First-principles data

ordered In₂Se₂.₅S₀.₅ (space group C2/m), (110) facet
functional: r2SCAN
surface energy: 0.2 J/m2

Hf₈ON₂ (space group C2/m), (001) facet
functional: r2SCAN
surface energy: 1.8 J/m2